First-principles data

| Crystal | Space group | System | Functional | Remark | Result | observed |
|---|---|---|---|---|---|---|
| Y2CdSe4 | P3m1 | at 0.5 GPa | PBEsol | - | volume 32.3 Å³ per atom | - |
| HfMn6Si6 | P6/mmm, No. 191 | - | PBE | - | formation energy -0.47 eV per atom | - |
| ScInGaN3 | Cm, No. 8 | - | PET-OMAD-S (machine-learned potential) | - | formation energy -0.75 eV per atom | - |
| ScIn2GaO6 | R3, No. 146 | (0001)-plane biaxial strain: -1.2% | SevenNet-l3i5 (machine-learned potential) | without LO-TO splitting | highest zone-center phonon frequency 613 cm⁻¹ | - |
| BaPbSn2O6 | P4/mmm | - | WC | doubtful | hole mass (harmonic mean over directions) 1.545 m_e | - |
| SrCaAsI | Pmm2, No. 25 | - | PBEsol | doubtful | static dielectric constant 9.2 | - |
| CsKH6SnO6 | R3, No. 146 | - | SCAN | - | computed smallest direct gap 4.417 eV | - |
| NbPBr | P-6m2 | - | r²SCAN | doubtful: it includes the strain energy of another functional's geometry | formation energy -0.41 eV per atom | - |
| Na5AgF6 | P2/m | - | PET-MAD-S 1.6 (machine-learned potential) | - | lowest optical phonon at the zone centre (negative if imaginary) 73.55 cm⁻¹ | - |
| ordered CuCl0.75Br0.25 | P3m1, No. 156 | ε_[1-100] = +1.2%, uniaxial | GFN1-xTB (tight binding) | - | energy relative to the unstrained cell 0.348 meV/atom; uniaxial stress, positive in tension 0.435 GPa | - |
| ZB indium phosphide | - | ε_[110] = -1.5%, uniaxial | GW (G0W0 from PBE) | - | computed smallest direct gap 1.237 eV | unstrained InP (zinc blende, F-43m): band gap = 1.34 eV (300 K) |
| MnPd2Al | I4/mmm, No. 139 | - | LDA | not the ground state; doubtful: it includes the strain energy of another functional's geometry | formation energy -0.48 eV per atom | - |
| epsilon-tantalum nitride | P-62m, No. 189 | - | SevenNet-0 (machine-learned potential) | - | formation energy -0.99 eV per atom | TaN (phase not stated): formation enthalpy = -58.2 kcal/mol (298 K) |
| W2MoN3 | P3m1, No. 156 | (0001)-plane biaxial strain: -2% | PBE | - | lattice constant a 2.872 Å; lattice constant c 19.45 Å; density 12.09 g/cm³; mean distance to the nearest neighbour 2.007 Å; shortest distance from Mo to its first shell of neighbours 1.990 Å; longest distance from Mo to its first shell of neighbours 2.054 Å | - |
| BiSbSe3 | - | 2D slab | PBEsol | - | electron affinity 4.99 eV | - |
| LiMn2O3 | C2/c | +1% biaxial strain in the (100) plane | PBEsol | not the ground state | volume 9.3 Å³ per atom | - |